First-principles data

Crystal & Theory & Remark & Log10 of the forward rate constant in s⁻¹ (200 °C) & Log10 of the forward rate constant in s⁻¹ (300 °C) & Log10 of the forward rate constant in s⁻¹ (400 °C) & Log10 of the backward rate constant in s⁻¹ (300 °C, per site at unit coverages) & Log10 of the reaction probability per collision from the gas (300 °C) \\
\hline
H-transfer step from adsorbed CH$_3$C(NH)NH$_2$ to the Co(0001) surface, CH$_3$C(NH)NH$_2$* → CH$_3$C(N)NH$_2$* + H* & harmonic transition-state theory on optB88-vdW//rev-vdW-DF2 & the same calculation in rev-vdW-DF2 missed its lab check on barriers & 6.1 & 7.4 & 8.3 & -0.6 & 0.0 \\